With revTPSS, we obtain for Rb2SiH5F (I4mm) an electron effective mass m* of 0.60 m_0.
With DFT (PBEsol), we obtain for a (100) film of MnGe4Se5 (about 9 Å thick) a largest local spin magnetic moment μ$_{spin}$ of 4.099 Bohr magnetons.
Calculations on a neutral O vacancy in Ba3SnO (Imma) (30-atom cell, from the pure elements) with r2SCAN meta-GGA yield a defect formation enthalpy ΔH$_f$ of 6.52 eV.
With r²SCAN+D3(BJ), we obtain for SnPt2STe4Se (Cm) an average distance from Se to its 3 nearest neighbors of 2.682 angstrom and an average distance from Te to its 3 nearest neighbors of 2.757 angstrom.
Calculations on RuIrS$_4$ (P2$_1$/c, No. 14) with MACE-MPA-0 (machine-learned potential) yield a volume of 15.3 Å^3/atom.
With r2SCAN meta-GGA, we obtain for the (100) surface of AgCd2AlSe4 (I-42m) (6.0 Å film) a conduction band minimum below the vacuum level of 4.41 eV.
With r2SCAN meta-GGA, we obtain for $\mathrm{Co_{Ni}}$ (site 5 of 5) in MnFeNi$_6$ (P4/mmm, No. 123) (x_Co = 4.17%) a density of states within about 0.4 eV of the Fermi energy of 0.528 states/eV per atom, an electron spin polarization in an energy window around E$_F$ of -42.20 %, a total spin moment per cell of 44.19 Bohr magnetons and a largest local spin magnetic moment μ$_{spin}$ of 3.633 Bohr magnetons.
With HSE06 hybrid DFT, we obtain for a slab cut parallel to the (11$\bar{2}$0) plane of FrLuSe$_2$ (about 8 Å thick, orientation given in the ordered crystal's axes, with cesium in place of the outermost francium) a theoretical E$_{gap}$ of 2.93 eV.